Computed values

gas-phase reaction SiH(CH3)3 + N2H4 → Si(CH3)3(NHNH2) + H2 / r2SCAN-D4//ωB97X-D3(BJ) / enthalpy of reaction at 298 K -52.7 kJ/mol
tetragonal (P42/nmc) phase of HfO2 doped with Ca on 6.25% of cation sites, with 3.12% of the O sites vacant for charge compensation, in-plane lattice fixed to the polar phase's (001) plane at 0% biaxial strain, most stable orientation of this phase, one Hf30Ca2O62 special quasirandom structure / r²SCAN (remark: not checked against measurements; the tetragonal cell is distorted, and is tetragonal only on average) / short lattice constant of the pseudocubic cell 5.034 Å / length of the middle pseudocubic axis 5.092 Å / longest edge of the pseudocubic cell 5.257 Å